Computed values

transition-state theory on rev-vdW-DF2//r²SCAN+rVV10 (no better than guessing on published processes) gives the initial uptake of tetrakis(tert-butoxo)hafnium after the inhibitor acetic acid (100 Pa; a full layer wherever it stays) on bare Cu(111) against amorphous Si3N4 having 4.3 NH2 and 4.3 NH sites per nm² (precursor supplied at 10 Pa) (remark: this method missed its lab check on sticking probabilities; first steps on ideal surfaces, not a film's selectivity; one patch of a glass that a learned potential made; the limits are for a further step that takes 1 s or no time; the slab has a lower form; this approach missed its lab check on selectivity; uptake on Cu(111) may be too low; uptake on Si3N4 is rough) a lower bound on log10 of the ratio of uptake rates, Cu(111) to Si3N4, at 350 °C of 17.2 and an orders of magnitude by which uptake on Cu(111) is faster than on Si3N4 at 350 °C, upper limit of 21.5.